Calculated properties

Formula & Symmetry & System & Method & Work function [eV] \\
\hline
Ti3HfSi4 & Pmc2_1 & (110)-oriented surface, 8.3 Å thick film & PBEsol & 3.82 \\